r2SCAN with HSE06 band edges run on β-Si3N4 in P63/m, Pt_Si defect (remark: spin-orbit coupling matters here, and is left out; less sure for a partly filled d or f shell; a charge may not be stable; the carriers may be the host's own; the host's gap may be too narrow) finished: transition level above valence band (+2/+1) = 0.21 eV, transition level below conduction band (+2/+1) = 5.55 eV
r2SCAN on r2SCAN+rVV10 geometries run on bare TiSi2 (001) substrate (C54 phase), surface Ti atom (bonded to 8 Si, and to Cl of the adsorbate; 0.1 Å above the adsorbate-free surface's top heavy atom) beside intact adsorbed HfCl4, coverage 0.64 per nm² (remark: the thin slab distorts; the surface is metastable, as it has a lower form; partly dissociated, with a bond stretched by over 18%) finished: Bader charge of Ti (ground state) = 1.33 e, Bader charge of Ti (with the core hole, counting its charge) = 0.93 e
scalar-relativistic CCSD(T) run on isolated neutral Nb–Tc atom pair, lowest electronic state found, relative to the separate atoms (remark: not checked against measurements; less sure, as one determinant describes the pair poorly) finished: interaction energy (1.8 Å apart) = -4.854 eV, interaction energy (2 Å apart) = -4.913 eV
PBE0-D3(BJ)//ωB97X-D3(BJ) run on the gas-phase dissociative ionization e⁻ + Ni(CO)3(CNMe) → Ni(CO)2(CNMe)⁺ + CO + 2 e⁻, CNMe: methyl isocyanide (remark: not checked against measurements; the double hybrid and the other functionals disagree) finished: thermochemical threshold energy at 0 K = 7.89 eV
r2SCAN meta-GGA run on amorphous oxide with a metal composition of In:Ga:Zn = 1:4:1, O atom (bonded to 3 Ga; 3.25 Å from the defect) at an O vacancy (charge +2; the missing O was bonded to 1 In and 2 Ga; nearest metals Ga at 2.4 Å, In at 2.5 Å, Ga at 2.9 Å, Ga at 2.9 Å and Ga at 3.3 Å) (remark: not checked against measurements; a learned potential made the glass; without the cell's charged background, about 0.2 eV higher per unit of positive charge; with the core hole its sign may differ) finished: initial-state O 1s binding-energy shift (relative to its element's mean in the defect-free film) = -0.34 eV, initial-state O 1s binding-energy shift (relative to the same atom without the defect) = 0.43 eV
ωB97M-V//ωB97X-D3(BJ) run on dissociative electron ionisation of an isolated CoCl2(PH3) molecule giving neutral CoCl(PH3), Cl⁺ and 2 outgoing electrons (remark: not checked against measurements) finished: thermochemical threshold energy at 0 K = 16.42 eV
ωB97M-V//ωB97X-D3(BJ) run on the gas-phase dissociation Ni(MeCp)(OH)⁺ → Ni(MeCp)⁺ + OH (remark: not checked against measurements; spin-contaminated; a ground state's spin is unsure) finished: dissociation energy at 0 K = 2.89 eV
r2SCAN+rVV10 run on AlN with an amorphous structure, one N2 molecule, at one cell's lowest site, centred 2.11 Å from the nearest atom of the undisturbed glass, closest contact N to Al 1.90 Å (remark: not checked against measurements; a learned potential made the glass; for the intact gas, which may also react with the glass; the gas is partly an ion, which semilocal DFT favours) finished: solution energy (from the free gas, negative if bound) = 2.52 eV, zero-point correction to the solution energy = 0.08 eV
ωB97X-D3(BJ) run on gaseous SeH(OEt)⁺, doublet, cation of: ethoxohydridoselenium (remark: the ion is at best metastable) finished: Hirshfeld charge on the Se atom = 0.60 e, Hirshfeld charge on the lone H on the central Se = 0.12 e, Hirshfeld charge on the ethoxo ligand = 0.27 e, Hirshfeld spin population on the Se atom = 0.65, Hirshfeld spin population on the lone H on the central Se = 0.01, Hirshfeld spin population on the ethoxo ligand = 0.34
HSE06 hybrid DFT run on defect complex of an oxygen vacancy and an added nitrogen atom near the a-HfO2/a-InGaZn4O7 heterointerface, 6.7 Å into the amorphous InGaZn4O7 from interface 1 (remark: one site in one model; not checked against measurements) finished: binding energy (positive if bound) relative to a free N atom (charge 0 before and after) = 3.91 eV
GGA-PBEsol run on monoclinic HfO2 in P21/c, In migration by the interstitial mechanism, path: the lowest for long-range travel within one plane, charge +3 (remark: not checked against measurements) finished: migration barrier = 2.36 eV
harmonic transition-state theory on optB88-vdW//rev-vdW-DF2 run on decomposition of surface-bound CH3CH2C to surface-bound CH3CHC and hydrogen adatom on Co(0001) (remark: the same calculation in rev-vdW-DF2 missed its lab check on barriers) finished: log10 of the forward rate constant in s⁻¹ (200 °C) = 6.7, log10 of the forward rate constant in s⁻¹ (300 °C) = 7.8, log10 of the forward rate constant in s⁻¹ (400 °C) = 8.5, log10 of the backward rate constant in s⁻¹ (300 °C, per site at unit coverages) = 8.1
RPBE on r2SCAN geometries run on cubic Ir in Fm-3m, 1/2[1-10](111) slip (remark: not checked against measurements) finished: unstable stacking fault energy (also relaxed sideways) = 634 mJ/m²
HSE06 ΔSCF on r2SCAN geometries run on amorphous oxide with a metal composition of In:Ga:Zn = 10:1:1, O atom (neighbours Zn at 1.91 Å (which has 4 O), In at 2.04 Å (5 O), In at 2.10 Å (5 O); 3.45 Å from the defect) at an O vacancy holding one H (charge -1; as H on metal; the missing O was bonded to 2 In and 1 Ga; nearest metals Ga at 2.0 Å, In at 2.7 Å, In at 3.0 Å, In at 3.1 Å and In at 3.4 Å) (remark: not checked against measurements; a learned potential made the glass; it may ionize in a larger cell; metals trap two of the electrons, and in HSE06 such forms are almost never as stable as charge +1; includes a lasting rearrangement of the glass; without the cell's charged background, about 0.2 eV higher per unit of positive charge) finished: core-level O 1s binding-energy shift (relative to its element's mean in the defect-free film) = -0.37 eV
r2SCAN meta-GGA run on amorphous In-Ga-Zn oxide (In:Ga:Zn = 2:1:2), O atom (bonded to 2 In and 2 Zn; 3.45 Å from the defect) at interstitial H (charge +1; as a hydroxyl; nearest metals In at 2.6 Å, Zn at 2.7 Å, In at 2.7 Å, In at 2.7 Å and In at 2.8 Å) (remark: not checked against measurements; a learned potential made the glass; without the cell's charged background, about 0.2 eV higher per unit of positive charge; with the core hole its sign may differ) finished: initial-state O 1s binding-energy shift (relative to its element's mean in the defect-free film) = 0.51 eV, initial-state O 1s binding-energy shift (relative to the same atom without the defect) = 0.23 eV
B2GP-PLYP-D3(BJ)//ωB97X-D3(BJ) run on gaseous Zr(NMe2)(OH)3, name: (dimethylamido)trihydroxozirconium (remark: not checked against measurements) finished: vertical ionization energy = 8.04 eV, adiabatic ionization energy = 7.36 eV
ωB97M-V/SMD//B3LYP-D4 run on aqueous-phase Ge–O bond scission by HF + H3O⁺ in the GeO2 model cluster Ge(OH)3-OGeH3, 3 further explicit waters, etchant at 1 mol/L, its parts already together, associative path (remark: this method missed its lab check) finished: Gibbs energy barrier at 25 °C (largest rise from the reactants or any minimum reached first) = 37.6 kJ/mol, log10 of the Eyring rate per bond in s⁻¹ (25 °C, 1 mol/L of preassociated etchant) = 6.2
HSE06 on r2SCAN geometries run on CdS in P63mc, inversion domain boundary of the type IDB* on (10-10), under 3% tensile strain along the plane's normal, counting the work against that constant stress, repeated every 30 Å (remark: not checked against measurements; a shift away from the gap comes only from the repetition) finished: theoretical band gap narrowing = -0.008 eV, valence band edge relative to the perfect crystal's = 0.006 eV, conduction band edge relative to the perfect crystal's = 0.014 eV
GGA-PBEsol run on cubic RuAl in Pm-3m, step running parallel to [010] on Al-terminated (100) terraces, unreconstructed, one layer high, from the vicinal (301) surface with terraces 8.9 Å wide, lowest-energy edge termination in PBEsol at midway chemical potentials, whose least coordinated atom is Al with 6 neighbours, with 0.5 more Al atoms per period than the crystal and its terraces would have, for the Ru atom with 12 neighbours within 3.09 Å finished: outward displacement from the bulk site (normal to the vicinal surface) = 0.09 Å, mean change in its bond lengths from the bulk = -0.4 %, centre of its occupied d states (relative to the Fermi level) = -2.48 eV
r2SCAN-D4//ωB97X-D3(BJ) run on gas-phase dissociative ionization e⁻ + HfCl3(NHtBu) → HfCl2(NHtBu) + Cl⁺ + 2 e⁻ (remark: not checked against measurements) finished: thermochemical threshold energy at 0 K = 18.32 eV
r2SCAN+rVV10 run on adsorbed BF3 on clean NiAl(110), coverage 1.08 per nm², intact finished: net Bader charge on the adsorbate = -0.91 e, work function change on adsorption = 0.37 eV
ωB97M-V//ωB97X-D3(BJ) run on the gas-phase ligand exchange NbCl5 + SiH2I2 → NbCl4I + SiH2ClI (remark: not checked against measurements) finished: reaction enthalpy at 298 K = -5.1 kJ/mol, Gibbs energy of reaction at 100 °C and 1 bar = -10.5 kJ/mol, Gibbs energy of reaction at 200 °C and 1 bar = -11.9 kJ/mol, Gibbs energy of reaction at 300 °C and 1 bar = -13.3 kJ/mol, Gibbs energy of reaction at 400 °C and 1 bar = -14.7 kJ/mol
GGA-PBEsol run on GaN(10-10), with one OH on each top Ga and one H on each top N, band of the N-H stretch of weakly hydrogen-bonded NH bonded to three Ga (6 modes per cell), 1.0 nm² cell finished: mean length of the stretching bonds = 1.040 Å
ωB97M-V//ωB97X-D3(BJ) run on gas-phase dissociation FeI2(CO)3⁺ (rearranged) → FeI2(CO)2⁺ (rearranged) + CO (remark: not checked against measurements; a ground state's spin is unsure; spin-contaminated; lacks the spin-orbit correction) finished: dissociation energy at 0 K = 0.19 eV
HSE06 hybrid DFT run on substitutional Cl on the S site in a freestanding puckered GeS monolayer (remark: the same atoms are lower as another defect; a lower bound, as the guest's own compounds aren't counted; not checked against measurements) finished: formation energy when neutral (Ge-rich, with Cl from Cl2 gas) = 0.26 eV, formation energy when neutral (S-rich, with Cl from Cl2 gas) = 0.71 eV
RPBE run on Ta adatom on bare TiC(100), unreacted with the surface (remark: the same calculation in r2SCAN+rVV10 missed its lab check) finished: binding energy against the free atom (positive if bound) = 5.02 eV
r2SCAN+rVV10 run on wurtzite ZnO with 2.08% of the anions replaced by S, stress-free, Zn48O47S cell finished: effective coordination number of Zn = 4.0, mean bond length of Zn = 1.971 Å, effective coordination number of O = 4.0, mean bond length of O = 1.969 Å, effective coordination number of S = 4.0, mean bond length of S = 2.242 Å
PBE0-D3(BJ) run on gas-phase reaction SnF4(NMe3) → SnF4 + NMe3 finished: Sn-N distance to the leaving ligand in the reactant = 2.266 Å, total Wiberg-Mayer bond order to the leaving ligand = 0.40, relaxed force constant of the bond that breaks = 115 N/m, Bader charge on the leaving ligand in the reactant = 0.22 e, electronic dissociation energy to unrelaxed fragments = 204 kJ/mol
r2SCAN-D4//ωB97X-D3(BJ) run on dissociative electron attachment to gas-phase NbF2 yielding NbF⁻ + F (remark: not checked against measurements; a ground state's spin is unsure) finished: thermochemical threshold energy at 0 K = 5.88 eV
PBE0-D3(BJ)//ωB97X-D3(BJ) run on gas-phase dissociative electron attachment e⁻ + Ag(dmae) → Ag + dmae⁻, dmae: 2-dimethylaminoethoxo (remark: not checked against measurements) finished: thermochemical threshold energy at 0 K = 0.32 eV
HSE06 on r2SCAN geometries run on amorphous In-Ga-Zn oxide (In:Ga:Zn = 1:1:2), O atom (bonded to 2 In and 2 Zn; 2.92 Å from the defect) at an O vacancy holding two H (charge +2; as one H on metal and a hydroxyl; the missing O was bonded to 1 In and 3 Zn; nearest metals Zn at 2.0 Å, Zn at 2.0 Å, In at 2.1 Å, Zn at 2.4 Å and Zn at 3.6 Å) (remark: such values missed their lab check; a learned potential made the glass) finished: quadrupole coupling C_Q of ¹⁷O = -3.59 MHz
one-shot HSE06 on r2SCAN+rVV10 orbitals and geometries run on freestanding ZrO2 membrane with (100) faces and 12 cation layers, derived from the tetragonal P42/nmc polymorph, indexed on a 3.6 × 3.6 × 5.2 Å cell, bare (remark: not checked against measurements; the k-mesh can miss a band edge) finished: ionisation energy (mean of both faces) = 6.67 eV, electron affinity (mean of both faces) = 1.52 eV, theoretical band gap (counting any surface states) = 5.15 eV